amorphous Ga-Zn-O with Ga:Zn = 5:1, O atom (bonded to 2 Ga and 1 Zn; 3.28 Å from the defect) at interstitial H (charge +1; as a hydroxyl; nearest metals Ga at 2.4 Å, Zn at 2.5 Å, Zn at 2.5 Å, Ga at 2.6 Å and Ga at 2.8 Å) by HSE06 on r²SCAN geometries (remark: such values missed their lab check; a learned potential made the glass; the sign means little, as η is near 1) => C_Q(¹⁷O) -3.89 MHz
amorphous indium gallium zinc oxide with an atomic ratio of In:Ga:Zn = 3:1:1, O atom (bonded to 2 In and 1 Ga; 3.08 Å from the defect) at an O vacancy with one H 2.9 Å away (charge -1; as H on metal; the missing O was bonded to 2 In, 1 Ga and 1 Zn; the metals nearest to the vacant site are Ga at 1.4 Å, In at 2.0 Å, In at 2.2 Å, Zn at 2.4 Å and Ga at 3.2 Å) by DFT-r2SCAN (remark: such values missed their lab check; a learned potential made the glass; the structure isn't a minimum in HSE06; it may ionize in a larger cell; metals trap two of the electrons, and in HSE06 such forms are almost never as stable as charge +1) => C_Q(¹⁷O) 5.26 MHz, EFG tensor asymmetry 0.31
amorphous indium gallium zinc oxide with an atomic ratio of In:Ga:Zn = 2:3:1, O atom (bonded to 2 In, 1 Ga and 1 Zn at 1.95 to 2.34 Å), melt-quench model no. 7, without defects by HSE06 on r²SCAN geometries (remark: such values missed their lab check; a learned potential made the glass) => C_Q(¹⁷O) 2.83 MHz
amorphous indium gallium zinc oxide with an atomic ratio of In:Ga:Zn = 5:1:3, O atom (bonded to 1 In, 1 Ga and 2 Zn at 1.98 to 2.16 Å), melt-quench model no. 5, without defects by HSE06 on r²SCAN geometries (remark: such values missed their lab check; a learned potential made the glass) => C_Q(¹⁷O) 2.34 MHz
amorphous In-Zn-O with In:Zn = 1:5, O atom (bonded to 4 Zn; 3.44 Å from the defect) at an O vacancy (charge +2; the missing O was bonded to 1 In and 3 Zn; nearest metals Zn at 2.0 Å, Zn at 2.2 Å, Zn at 2.5 Å, In at 2.6 Å and In at 3.3 Å) by HSE06 on r²SCAN geometries (remark: such values missed their lab check; a learned potential made the glass) => C_Q(¹⁷O) -1.46 MHz
a-In₂O₃, O atom (bonded to 4 In; 3.36 Å from the defect) at an O vacancy (charge 0; the missing O was bonded to 4 In; nearest metals In at 2.0 Å, In at 2.1 Å, In at 2.3 Å, In at 2.8 Å and In at 3.4 Å) by HSE06 on r²SCAN geometries (remark: such values missed their lab check; a learned potential made the glass; the structure isn't a minimum in HSE06; it may ionize in a larger cell) => C_Q(¹⁷O) -1.52 MHz
amorphous In-Ga oxide (In:Ga = 1:5), O atom (bonded to 1 In and 2 Ga; 3.10 Å from the defect) at an O vacancy (charge 0; the missing O was bonded to 3 Ga; nearest metals Ga at 1.7 Å, Ga at 2.2 Å, Ga at 2.2 Å, Ga at 3.4 Å and Ga at 3.5 Å) by DFT-r2SCAN (remark: such values missed their lab check; a learned potential made the glass; includes a lasting rearrangement of the glass) => C_Q(¹⁷O) 3.51 MHz, EFG tensor asymmetry 0.64
amorphous In-Ga-Zn oxide (In:Ga:Zn = 2:1:2), O atom (bonded to 2 In, 1 Ga and 1 Zn; 2.68 Å from the defect) at interstitial H (charge -1; as a hydroxyl; nearest metals Zn at 2.4 Å, In at 2.5 Å, Zn at 2.7 Å, In at 2.9 Å and In at 3.0 Å) by HSE06 on r²SCAN geometries (remark: such values missed their lab check; a learned potential made the glass; it may ionize in a larger cell; metals trap two of the electrons, and in HSE06 such forms are almost never as stable as charge +1) => C_Q(¹⁷O) 1.72 MHz
amorphous In-Ga-O with In:Ga = 2:1, O atom (bonded to 3 In and 1 Ga; 3.99 Å from the defect) (the higher in coupling of 2 such) at interstitial H (charge -1; as H on metal; nearest metals Ga at 1.6 Å, In at 2.5 Å, In at 2.8 Å, In at 3.0 Å and Ga at 3.2 Å) by DFT-r2SCAN (remark: such values missed their lab check; a learned potential made the glass; usually not the lowest form at this charge) => C_Q(¹⁷O) 3.34 MHz, EFG tensor asymmetry 0.48
amorphous Ga-Zn oxide (Ga:Zn = 1:1), O atom (bonded to 1 Ga and 3 Zn; 2.69 Å from the defect) at interstitial H (charge +1; as a hydroxyl; nearest metals Ga at 2.4 Å, Ga at 2.4 Å, Zn at 2.5 Å, Zn at 2.6 Å and Zn at 2.9 Å) by LAK on r²SCAN geometries (remark: such values missed their lab check; a learned potential made the glass) => C_Q(¹⁷O) 3.28 MHz
amorphous indium gallium zinc oxide with an atomic ratio of In:Ga:Zn = 1:3:6, O atom (bonded to 1 Ga and 3 Zn; 2.81 Å from the defect) at an O vacancy with one H 2.9 Å away (charge -1; as H on metal; the missing O was bonded to 1 Ga and 3 Zn; the metals nearest to the vacant site are Zn at 1.7 Å, Ga at 1.7 Å, Zn at 1.7 Å, Zn at 2.6 Å and Zn at 2.9 Å) by LAK on r²SCAN geometries (remark: such values missed their lab check; a learned potential made the glass; metals trap two of the electrons, and in HSE06 such forms are almost never as stable as charge +1) => C_Q(¹⁷O) 2.19 MHz
amorphous indium gallium zinc oxide with an atomic ratio of In:Ga:Zn = 10:1:1, O atom (bonded to 4 In; 3.42 Å from the defect) at interstitial H (charge +1; as a hydroxyl; nearest metals In at 2.6 Å, In at 2.6 Å, Zn at 2.7 Å, In at 2.8 Å and In at 3.3 Å) by DFT-r2SCAN (remark: such values missed their lab check; a learned potential made the glass; the sign means little, as η is near 1) => C_Q(¹⁷O) 2.46 MHz, EFG tensor asymmetry 0.97
amorphous In-Zn-O with In:Zn = 2:1, O atom (bonded to 3 In and 1 Zn at 2.07 to 2.15 Å), melt-quench model no. 4, without defects by HSE06 on r²SCAN geometries (remark: such values missed their lab check; a learned potential made the glass; the sign means little, as η is near 1) => C_Q(¹⁷O) 0.59 MHz
amorphous indium gallium zinc oxide with an atomic ratio of In:Ga:Zn = 1:1:2, O atom (bonded to 1 In, 1 Ga and 1 Zn; 2.00 Å from the defect) at interstitial H (charge +1; as a hydroxyl; nearest metals Ga at 2.5 Å, In at 2.6 Å, In at 2.7 Å, Ga at 2.9 Å and Zn at 3.0 Å) by LAK on r²SCAN geometries (remark: such values missed their lab check; a learned potential made the glass; the sign means little, as η is near 1) => C_Q(¹⁷O) 4.30 MHz
amorphous indium gallium zinc oxide with an atomic ratio of In:Ga:Zn = 3:2:1, O atom (bonded to 3 In and 1 Ga at 1.91 to 2.29 Å), melt-quench model no. 7, without defects by DFT-r2SCAN (remark: such values missed their lab check; a learned potential made the glass) => C_Q(¹⁷O) 3.10 MHz, EFG tensor asymmetry 0.52
amorphous In-Ga-Zn oxide (In:Ga:Zn = 1:1:4), O atom (bonded to 2 In and 2 Zn; 3.45 Å from the defect) at an O vacancy (charge +2; the missing O was bonded to 2 In and 2 Zn; nearest metals Zn at 2.2 Å, Zn at 2.2 Å, Ga at 2.7 Å, In at 2.8 Å and In at 2.9 Å) by HSE06 on r²SCAN geometries (remark: such values missed their lab check; a learned potential made the glass) => C_Q(¹⁷O) -2.90 MHz
amorphous In-Ga-Zn oxide (In:Ga:Zn = 1:2:1), O atom (bonded to 2 Ga and 1 Zn; 2.90 Å from the defect) at an O vacancy (charge 0; the missing O was bonded to 1 In, 1 Ga and 1 Zn; nearest metals Ga at 1.6 Å, Zn at 1.8 Å, In at 2.5 Å, Zn at 3.2 Å and Ga at 3.3 Å) by DFT-r2SCAN (remark: such values missed their lab check; a learned potential made the glass; the sign means little, as η is near 1) => C_Q(¹⁷O) -4.84 MHz, EFG tensor asymmetry 0.90
amorphous In-Zn-O with In:Zn = 5:1, O atom (bonded to 4 In; 3.99 Å from the defect) at interstitial H (charge -1; as H on metal; nearest metals In at 1.9 Å, In at 2.0 Å, In at 2.8 Å, Zn at 3.0 Å and In at 3.2 Å) by HSE06 on r²SCAN geometries (remark: such values missed their lab check; a learned potential made the glass; usually not the lowest form at this charge; includes a lasting rearrangement of the glass; the sign means little, as η is near 1) => C_Q(¹⁷O) -2.65 MHz
a-Ga₂O₃, O atom (bonded to 3 Ga; 2.82 Å from the defect) at interstitial H (charge -1; as H on metal; nearest metals Ga at 1.6 Å, Ga at 2.0 Å, Ga at 3.1 Å, Ga at 3.6 Å and Ga at 3.6 Å) by LAK on r²SCAN geometries (remark: such values missed their lab check; a learned potential made the glass; usually not the lowest form at this charge) => C_Q(¹⁷O) 4.52 MHz
amorphous indium gallium zinc oxide with an atomic ratio of In:Ga:Zn = 1:4:1, O atom (bonded to 3 Ga; 3.04 Å from the defect) at an O vacancy holding one H (charge +1; as H on metal; the missing O was bonded to 1 In and 3 Ga; nearest metals Ga at 1.9 Å, Ga at 2.1 Å, Ga at 2.5 Å, In at 2.5 Å and Ga at 3.2 Å) by HSE06 on r²SCAN geometries (remark: such values missed their lab check; a learned potential made the glass) => C_Q(¹⁷O) 6.31 MHz
amorphous InGaZnO4 (cooled at 3 K/ps), O atom (bonded to 2 Ga and 1 Zn; 3.43 Å from the defect) at an O vacancy (charge +2; the missing O was bonded to 1 Ga and 2 Zn; nearest metals Zn at 2.2 Å, Ga at 2.7 Å, Zn at 2.8 Å, Zn at 3.0 Å and Ga at 3.5 Å) by DFT-r2SCAN (remark: such values missed their lab check; a learned potential made the glass; includes a lasting rearrangement of the glass) => C_Q(¹⁷O) 5.75 MHz, EFG tensor asymmetry 0.36
amorphous In-Zn-O with In:Zn = 1:1, O atom (bonded to 2 In and 2 Zn at 1.96 to 2.18 Å), melt-quench model no. 6, without defects by DFT-r2SCAN (remark: such values missed their lab check; a learned potential made the glass) => C_Q(¹⁷O) 1.97 MHz, EFG tensor asymmetry 0.21
amorphous In-Ga oxide (In:Ga = 1:2), O atom (bonded to 2 In and 1 Ga; 2.66 Å from the defect) at interstitial H (charge -1; as a hydroxyl; nearest metals Ga at 2.4 Å, Ga at 2.4 Å, Ga at 2.5 Å, In at 2.6 Å and Ga at 3.1 Å) by HSE06 on r²SCAN geometries (remark: such values missed their lab check; a learned potential made the glass; metals trap two of the electrons, and in HSE06 such forms are almost never as stable as charge +1; includes a lasting rearrangement of the glass) => C_Q(¹⁷O) 4.91 MHz
amorphous indium gallium zinc oxide with an atomic ratio of In:Ga:Zn = 4:1:1, O atom (bonded to 3 In; 3.53 Å from the defect) at an O vacancy holding one H (charge -1; as H on metal; the missing O was bonded to 2 In, 1 Ga and 1 Zn; nearest metals In at 1.7 Å, Ga at 1.8 Å, Zn at 2.3 Å, In at 2.5 Å and Zn at 3.8 Å) by DFT-r2SCAN (remark: such values missed their lab check; a learned potential made the glass; metals trap two of the electrons, and in HSE06 such forms are almost never as stable as charge +1) => C_Q(¹⁷O) 4.08 MHz, EFG tensor asymmetry 0.34
amorphous Ga-Zn-O with Ga:Zn = 1:2, O atom (bonded to 4 Zn; 2.98 Å from the defect) at an O vacancy holding one H (charge -1; as H on metal; the missing O was bonded to 1 Ga and 2 Zn; nearest metals Zn at 1.4 Å, Ga at 1.6 Å, Zn at 2.3 Å, Zn at 3.2 Å and Zn at 3.3 Å) by LAK on r²SCAN geometries (remark: such values missed their lab check; a learned potential made the glass; metals trap two of the electrons, and in HSE06 such forms are almost never as stable as charge +1) => C_Q(¹⁷O) 1.53 MHz
amorphous Ga-Zn-O with Ga:Zn = 2:1, O atom (bonded to 1 Ga and 2 Zn; 2.78 Å from the defect) at an O vacancy (charge +2; the missing O was bonded to 2 Ga and 1 Zn; nearest metals Zn at 2.2 Å, Ga at 2.7 Å, Ga at 3.3 Å, Ga at 3.5 Å and Zn at 3.5 Å) by LAK on r²SCAN geometries (remark: such values missed their lab check; a learned potential made the glass) => C_Q(¹⁷O) 4.74 MHz
amorphous Ga-Zn-O with Ga:Zn = 1:5, O atom (bonded to 1 Ga and 3 Zn; 2.81 Å from the defect) at an O vacancy holding one H (charge +1; as H on metal; the missing O was bonded to 1 Ga and 2 Zn; nearest metals Ga at 1.7 Å, Zn at 1.9 Å, Zn at 2.1 Å, Ga at 3.2 Å and Zn at 3.2 Å) by DFT-r2SCAN (remark: such values missed their lab check; a learned potential made the glass) => C_Q(¹⁷O) -3.02 MHz, EFG tensor asymmetry 0.43
amorphous In-Ga-Zn oxide (In:Ga:Zn = 5:1:6), O atom (neighbours In at 2.03 Å (which has 5 O), In at 2.06 Å (5 O), In at 2.10 Å (5 O); 2.82 Å from the defect) at an O vacancy holding one H (charge +1; as H on metal; the missing O was bonded to 3 In; nearest metals In at 2.1 Å, In at 2.3 Å, In at 2.5 Å, Zn at 3.4 Å and In at 3.5 Å) by HSE06 on r²SCAN geometries (remark: such values missed their lab check; a learned potential made the glass) => C_Q(¹⁷O) 6.17 MHz, EFG tensor asymmetry 0.35
amorphous In-Zn-O with In:Zn = 1:3, O atom (bonded to 1 In and 3 Zn; 3.12 Å from the defect) at an O vacancy with one H 2.1 Å away (charge -1; as H on metal; the missing O was bonded to 2 In and 2 Zn; the metals nearest to the vacant site are Zn at 1.7 Å, In at 2.0 Å, Zn at 2.3 Å, In at 2.6 Å and Zn at 2.6 Å) by LAK on r²SCAN geometries (remark: such values missed their lab check; a learned potential made the glass; it may ionize in a larger cell; metals trap two of the electrons, and in HSE06 such forms are almost never as stable as charge +1; the sign means little, as η is near 1) => C_Q(¹⁷O) 2.32 MHz
amorphous In-Ga oxide (In:Ga = 1:1), O atom (bonded to 3 In and 1 Ga; 3.41 Å from the defect) at interstitial H (charge +1; as a hydroxyl; nearest metals In at 2.6 Å, In at 2.6 Å, In at 3.0 Å, In at 3.4 Å and In at 3.4 Å) by LAK on r²SCAN geometries (remark: such values missed their lab check; a learned potential made the glass) => C_Q(¹⁷O) 2.43 MHz
amorphous In-Ga-O with In:Ga = 3:1, O atom (bonded to 3 In and 1 Ga; 4.00 Å from the defect) at interstitial H (charge +1; as a hydroxyl; nearest metals In at 2.6 Å, Ga at 2.6 Å, Ga at 2.7 Å, In at 2.9 Å and In at 2.9 Å) by LAK on r²SCAN geometries (remark: such values missed their lab check; a learned potential made the glass) => C_Q(¹⁷O) 1.44 MHz